Computed values

gas-phase protolysis Mo((CH3)3CN)2(N(CH3)2)2 + CH3OH → Mo((CH3)3CN)2(N(CH3)2)(CH3O) + HN(CH3)2
functional: transition-state theory with Eckart tunneling on PW6B95-D3(BJ)//ωB97X-D3(BJ)
remark: the same calculation in ωB97M-V missed its lab check on rates
log10 k at 100 °C (high-pressure limit, k in cm³ molecule⁻¹ s⁻¹): -17.5
log10 k at 200 °C (high-pressure limit, k in cm³ molecule⁻¹ s⁻¹): -17.1
log10 k at 300 °C (high-pressure limit, k in cm³ molecule⁻¹ s⁻¹): -16.9
log10 k at 400 °C (high-pressure limit, k in cm³ molecule⁻¹ s⁻¹): -16.6

MoO₂Br₂ adsorbed on a silicon-terminated Mo₃Si(110) slab precovered with 14.8 hydrogen atoms per nm², 1.35 nm² cell
functional: rev-vdW-DF2
remark: this method missed its lab check on clean surfaces; the layer rearranges into a higher form than its reference, and a lower one may exist
adsorption energy E_ads (negative = bound): -3.03 eV

p-OSG (SiCOH) with 2 CH3 per 3 Si (cell composition Si₂₇C₁₈O₄₅H₅₄), reaction Si-CH3 + H2S → Si-SH + CH4 of one molecule with one Si-CH3 bond, at one 1.84 Å bond picked as typical, with the attacked Si bonded to 3 O and 1 C, and the leaving C to 3 H and 1 Si at angles of 110°, 111° and 111° to the bond
functional: r2SCAN on r2SCAN+rVV10 geometries
remark: not checked against measurements; the glass is a bond-switching model
relative energy ΔE of the reactant complex (free gas + empty glass = 0): -0.19 eV

pristine (010) facet of β-phase Ga₂O₃, surface Ga atom (bonded to 3 O, and to Br of the adsorbate; 0.1 Å below the adsorbate-free surface's top heavy atom; Ga-O 1.81 to 1.87 Å, Ga-adsorbate Br 2.41 Å) beside reacted HBr (split into Br (on Ga) and H (on O)), coverage 0.73 per nm²
functional: r2SCAN ΔSCF on r2SCAN+rVV10 geometries
remark: its lab check passed, but had no case like this; the surface is metastable, as it has a lower form; its calibration, in a metal, may not carry over; other products may be lower
binding energy Eb of the gallium 2p3/2 level with respect to the vacuum level of the surface without adsorbates (calibrated to one measured line): 1124.02 eV

gas-phase reaction Ru(OH)₂F₃ + H₂O → Ru(OH)₃F₂ + HF
functional: transition-state theory with Eckart tunneling on ωB97M-V//ωB97X-D3(BJ)
remark: this method missed its lab check on rates
common logarithm of the limiting high-pressure reaction probability per collision at 100 °C: -5.4
common logarithm of the limiting high-pressure reaction probability per collision at 200 °C: -5.3
common logarithm of the limiting high-pressure reaction probability per collision at 300 °C: -5.1
common logarithm of the limiting high-pressure reaction probability per collision at 400 °C: -5.0

the first intermediate in the aqueous cleavage of the Si-N bond of SiF3-N(CH3)2 (a cluster model of SiCN) by HF2⁻, 3 further explicit waters, etchant at 1 mol/L, associative path; at this point: adduct
functional: B3LYP-D4/C-PCM
Si-N bond distance (bond to the leaving group): 1.747 Å

amorphous In-Ga-Zn oxide (In:Ga:Zn = 2:1:2), O atom (neighbours Zn at 2.00 Å (which has 4 O), Zn at 2.08 Å (6 O), In at 2.11 Å (5 O), In at 2.16 Å (5 O); 2.46 Å from the defect) at an O vacancy (charge +2; the missing O was bonded to 2 In and 1 Zn; nearest metals In at 2.3 Å, Zn at 2.6 Å, Zn at 2.8 Å, In at 2.9 Å and Zn at 3.2 Å), 1 eV broadening, energy scale calibrated to ZnO's measured peak
functional: r2SCAN with a full core hole
remark: such values missed their lab check; a learned potential made the glass
oxygen K-edge photoabsorption onset (defined by σ reaching 0.25 Mb): 531.50 eV
centroid energy of the O K-edge absorption spectrum between 528 and 548 eV: 538.39 eV
O K-edge NEXAFS peak position (1st of 2): 535.9 eV
O K-edge absorption peak energy (2nd of 2 peaks): 539.7 eV

2D α-In₂Se₃-like GaInSe₂Te with the bottom-to-top atomic sequence Se-Ga-Te-In-Se, the polar form is the one with its fourfold metal below, uniform polarization reversal at fixed lattice, starting with the fourfold metal below and sixfold above, s is the path length over all atoms
functional: r2SCAN+rVV10
remark: not checked against measurements; rough, as the gap is nearly or fully closed; the gap closes away from the polar form, so it's sensitive to the k-mesh
relative energy ΔE at path coordinate s = 4.59 Å: 289.4 meV per 5-atom cell

alpha-quartz SiO₂, complex formed by a boron atom occupying a silicon lattice site and an aluminum atom occupying a silicon lattice site (B_Si–Al_Si), in its lowest form at each charge
functional: hybrid DFT (HSE06)
remark: the pair may not be bound; the supercell may bias an open shell's anisotropy; not checked against measurements
CTL (-1/-2) referenced to the valence band edge, cell volume changed hydrostatically by -1.5%: 3.617 eV
CTL (-1/-2) referenced to the valence band edge, cell volume changed hydrostatically by +1.5%: 3.629 eV
ε(-1/-2) − E_VBM at -2% biaxial (001) strain: 3.621 eV
ε(-1/-2) − E_VBM at +2% biaxial (001) strain: 3.621 eV
(-1/-2) charge transition level above the VBM at -1% strain under uniaxial stress along [100], most favorable defect orientation: 3.631 eV
(-1/-2) charge transition level above the VBM at +1% strain under uniaxial stress along [100], most favorable defect orientation: 3.624 eV

rutile SnO₂ [P4₂/mnm, #136], complex formed by a zinc atom occupying a tin lattice site and an antimony atom occupying a tin lattice site (Zn_Sn–Sb_Sn), charge 0, spin 1/2, about Cs symmetry, nucleus: Sn with 6 O at 2.06 to 2.08 Å, 4.8 Å from the atom with the most spin, mean of 2 alike
functional: DD-PBE0 on HSE06 geometries
net unpaired spin inside the atomic Voronoi polyhedron: 0.000 electrons

step HCOOH* → CHOH* + O* on TMM-precovered Ru(10-15) (2.2 TMM/nm²), 1.35 nm² cell, tmm: trimethylenemethane
functional: r2SCAN+rVV10//rev-vdW-DF2
remark: the same calculation in rev-vdW-DF2 missed its lab check on clean surfaces' barriers; the layer rearranges into a lower form than its reference; the layer has a lower arrangement that the search missed; counts from the reactant's rearranged layer; the search may have missed a lower arrangement of the layer
reverse reaction barrier with respect to separately adsorbed products: 1.56 eV

Al3 In1 P4 [P-43m, #215], ruthenium atom occupying an aluminum lattice site (Ru_Al), an ordered alloy, with the pure elements as reservoirs
functional: hybrid DFT (HSE06)
remark: a hybrid suits this metal reservoir poorly; not checked against measurements
defect formation energy E^f for a mid-gap Fermi level: 2.38 eV
lowest-formation-energy charge state at midgap: 0.00 e
E_f(q = +1, EF = E_VBM): 1.46 eV
E_f(q = 0, EF = E_VBM): 2.38 eV
E_f(q = -1, EF = E_VBM): 4.09 eV
E_f(q = -2, EF = E_VBM): 6.34 eV

pristine (010) facet of Pnma NiSi (smallest lattice constant b), Cl atom (bonded to Al, and to Ni of the surface) of intact adsorbed AlMeCl2, coverage 0.89 per nm²
functional: PBEsol ΔSCF on r2SCAN+rVV10 geometries
remark: its lab check passed, but had no case like this; the thin slab distorts; the surface is metastable, as it has a lower form; at best metastable, as a reacted form is lower
Cl 2p3/2 BE (vs. EF, one-point calibration to experiment): 198.98 eV

wurtzite GaN [P6₃mc, #186], complex formed by a silicon atom occupying a gallium lattice site and a beryllium atom occupying a gallium lattice site (Si_Ga–Be_Ga), charge 0, Cs symmetry, local vibrational mode: the 8th highest of 9, in a phonon gap
functional: DFT (r2SCAN)
remark: its lab check passed, but had no case like this
²⁸Si→³⁰Si isotope shift of the harmonic frequency for the defect's Si atom: -5.9 1/cm

rearranged form of bare monoclinic HfO2(001), then modified (O replaced by 2 F: 0.9 per nm²), recoil ejection of Hf from the surface, kick along the outward normal to the Hf atom, which has 5 Hf-O and 1 Hf-F bonds to the surface and lies 1.20 Å below the highest atom, 1.06 nm² cell at 0 K, one trajectory after a recoil of 18.36 eV, the departing fragment being the kicked atoms with any ligands that hung on them, less any that have broken away
functional: r2SCAN molecular dynamics
magnetization inside the outgoing fragment's atomic spheres at 13.32 fs: 0.00 μ_B
magnetization inside the outgoing fragment's atomic spheres at 24.37 fs: 0.00 μ_B
magnetization inside the outgoing fragment's atomic spheres at 38.99 fs: 0.00 μ_B
magnetization inside the outgoing fragment's atomic spheres at 52.48 fs: 0.00 μ_B
magnetization inside the outgoing fragment's atomic spheres at 70.02 fs: 0.00 μ_B
magnetization inside the outgoing fragment's atomic spheres at 89.62 fs: 0.00 μ_B

a Si dangling bond (backed by three N) with Sb in place of the Si near the interface of Si3N4 on the polar faces of GaN, 5.1 Å into the amorphous Si3N4 from interface 2, the N face, (000-1), of GaN against Si3N4
functional: hybrid DFT (HSE06)
remark: one site in one model; a metastable level; the glass itself may hold the carrier; the carrier is trapped on other atoms nearby; this method missed its lab check
ε(+1/0) − E_VBM, GaN: 0.92 eV

lone W adatom on the Zr-alloyed Al(111) surface, with Zr in 25% of top-layer sites
functional: transition-state theory on r2SCAN+rVV10
remark: not checked against measurements; the adatom is only metastable, as it can enter the surface; the search for paths was incomplete; the adatom is metastable, as it's lower once it enters or rearranges the surface; a saddle lies slightly off the traced path; functionals disagree on its spin; the added element's arrangement is assumed; the prefactor is assumed, and may be tenfold off; only a scale, as the barrier is under 3 kT
adatom-surface atom exchange rate per path at 100 °C: 6.1e+11 s⁻¹
adatom-surface atom exchange rate per path at 250 °C: 1.8e+12 s⁻¹
adatom-surface atom exchange rate per path at 400 °C: 3.4e+12 s⁻¹

w-AlN, ruthenium atom occupying an aluminum lattice site (Ru_Al), charge -2, spin 3/2, about C3v symmetry, nucleus: Al with 4 N at 1.82 to 1.93 Å, 2.91 Å from the atom with the most spin, mean of 3 alike
functional: PBEsol on HSE06 geometries
e²qQ/h of ²⁷Al: -6.32 MHz
net unpaired spin inside the atomic Voronoi polyhedron: 0.017 electrons

a-InGaZnO₄ model prepared by cooling at 3 K/ps, O atom (neighbours Ga at 1.96 Å (which has 4 O), In at 2.09 Å (5 O), In at 2.17 Å (5 O), Zn at 2.25 Å (5 O); 1.8 Å from the defect) at an O vacancy (charge +2; the missing O was bonded to 2 In and 1 Ga; nearest metals In at 2.0 Å, Ga at 2.1 Å, Ga at 2.5 Å, In at 2.7 Å and Ga at 3.3 Å), 1 eV broadening, energy scale calibrated to ZnO's measured peak
functional: r2SCAN with a full core hole
remark: not checked against measurements; a learned potential made the glass
X-ray absorption cross-section σ at O K-edge peak 1 of 2: 1.37 Mb
cross section at the 2nd of 2 maxima in the O K-edge NEXAFS: 0.67 Mb

monoclinic ZrO₂ [P2₁/c, #14], complex formed by an oxygen vacancy and an yttrium atom occupying a zirconium lattice site (V_O–Y_Zr), charge 0, spin 1/2, on the O site with 3 Zr at a mean 2.09 Å, about C1 symmetry, nucleus: Zr with 7 O at 2.06 to 2.27 Å, 3.4 Å from the atom with the most spin
functional: hybrid DFT (HSE06)
remark: hardly checked against measurements for such a metal; the orbital term is left out, and may be large; the isotropic part lacks core polarization
Zr-91 spin-dipolar hyperfine constant A_dip (A∥ = A_iso + 2A_dip): -0.43 MHz

Be-doped Cu(111)/bcc Ta(110) coincidence interface, substituting on the most open Cu site, one solute atom per 0.78 nm², matched at 14:10 surface cells, rotated by 10.2°, Ta strained by 3.1% and -2.7%
functional: DFT (r2SCAN)
remark: not checked against measurements; an idealized interface, with no sites tried inside the Ta
energy change on moving the solute from a substitutional site in bulk Cu to the segregation site: 0.08 eV

wet-etch step in which aqueous HF₂⁻ cleaves the SiC or SiCO model cluster SiF₃-CH₂CH₂SiH₃ at the Si-C bond, 3 further explicit waters, etchant at 1 mol/L, associative path
functional: PBE0-D3(BJ)/SMD//B3LYP-D4
remark: this method missed its lab check
Gibbs free energy of the product complex relative to the separated reactants at 25 °C: -85.9 kJ mol⁻¹

bare (111)-oriented platinum surface, ordered monolayer of the thiol C2H6S (R-SH → RS* + ½ H2, R = ethyl), 4.28 molecules per nm², 2 per cell
functional: BEEF-vdW on rev-vdW-DF2 geometries
remark: not checked against measurements
energy change per molecule on reaction of the gas with the uncoated surface (negative if energy is released): -1.13 eV
bare-surface work function Φ0: 5.92 eV

B2 Zr1 [P6/mmm, #191], Reᵢ migration
functional: RPBE on r2SCAN geometries
remark: not checked against measurements
migration energy in the (001) plane: 2.76 eV
migration barrier in all three dimensions: 2.95 eV
E_int − E_min, with E_int for the true interstitial and E_min for the lowest-energy form, on a host site: 1.39 eV
direct interstitial hopping barrier (no intermediate substitutional configuration): 1.56 eV

B1 P1 [F-43m, #216], Ga substituting for B at the (111) coherent twin boundary, a rotation twin, charge 0
functional: r2SCAN (VASP)
remark: not checked against measurements; no larger than its uncertainty
change in the fault energy per 1% of sites (of the B sites, estimated for a dilute random solution): -0.1 mJ/m²

reaction Ti(N(CH3)2)Cl* → TiCl* + N(CH3)2* on Si/Ti-terminated Ti5Si3(0001)
functional: rev-vdW-DF2
remark: the program warned about an electronic state
Ti-N separation at the saddle point for the dissociating bond: 3.30 Å
imaginary frequency of the transition state (magnitude, rigid slab): 37 1/cm
net adsorbate charge at the transition state from Bader analysis: -0.15 e
ZPE difference between transition state and initial state: -0.01 eV

diamond cubic Si [Fd-3m, #227], complex formed by interstitial chlorine and substitutional selenium (Clᵢ–Se_Si), net spin 0 μB at charge +1 and 1 μB at charge 0
functional: HSE06 + one-dimensional multiphonon theory
remark: it has rearranged away from the named sites; depends on the cell's size; from an extrapolated curve; other routes probably dominate; near or past the s-wave limit, so it only shows fast capture; such values missed their lab check badly, and real capture can be far faster
σn(T = 300 K) for direct multiphonon capture of an electron at a defect of charge +1: 1.2e-13 cm²
σn(T = 150 K) for direct multiphonon capture of an electron at a defect of charge +1: 1.9e-13 cm²
σn(T = 450 K) for direct multiphonon capture of an electron at a defect of charge +1: 9.3e-14 cm²
electron capture coefficient Cn at 300 K by direct multiphonon capture, initial charge state +1: 2.5e-06 cm³/s
thermal activation energy of σn near 300 K, electron capture at q = +1: -0.02 eV

TiAl3 [I4/mmm], Sb migration by the vacancy mechanism, on Al's site, paired with a vacancy of Al, rich limits set by the pure elements or spontaneous vacancies, ignoring other compounds
functional: PBEsol on r2SCAN geometries
remark: the same calculation in r2SCAN missed its lab check; an upper bound; diffusion in real samples may be far faster
Ea for diffusion, equilibrium cv, Ti-rich: 2.52 eV
Ea for diffusion, equilibrium cv, Al-rich: 3.06 eV

amorphous In-Ga-Zn-O (In:Ga:Zn = 5:1:6), Zn atom (bonded to 4 O; 3.37 Å from the defect) at an O vacancy with one H 2.6 Å away (charge -1; as H on metal; the missing O was bonded to 2 In and 2 Zn; the metals nearest to the vacant site are In at 1.6 Å, In at 1.9 Å, Zn at 2.6 Å, Zn at 2.7 Å and Zn at 2.9 Å)
functional: LAK on r2SCAN geometries
remark: such values missed their lab check; a learned potential made the glass; it may ionize in a larger cell; metals trap two of the electrons, and in HSE06 such forms are almost never as stable as charge +1
⁶⁷Zn NQCC (C_Q): 19.1 MHz

amorphous In-Ga-Zn oxide (In:Ga:Zn = 5:1:3), O atom (bonded to 1 In and 3 Zn at 1.92 to 2.32 Å), defect-free, quenched sample 5
functional: r2SCAN with semicore states
remark: such values missed their lab check; a learned potential made the glass
C_Q(¹⁷O): -0.57 MHz

gas-phase ion-pair formation e⁻ + NbF4(NHMe) → NbF4⁻ + NHMe⁺ (rearranged) + e⁻
functional: CCSD(T)//ωB97X-D3(BJ)
remark: not checked against measurements
thermochemical threshold at 0 K: 7.65 eV

alpha-quartz GeO₂, complex formed by a hafnium atom occupying a germanium lattice site and a hafnium atom occupying a germanium lattice site (Hf_Ge–Hf_Ge), charge +1, spin 1/2, about C1 symmetry, nucleus: O with 2 Hf at 2.09 to 2.13 Å, with the most spin
functional: PBEsol on HSE06 geometries
remark: a lower, rearranged state exists
Fermi contact hyperfine coupling a_iso of ¹⁷O: -23.1 MHz
uniaxial hyperfine constant b of the oxygen-17 nucleus (A∥ = a + 2b): -96.2 MHz
¹⁷O quadrupolar coupling constant CQ: -10.6 MHz
net unpaired spin inside the atomic Voronoi polyhedron: 0.667 electrons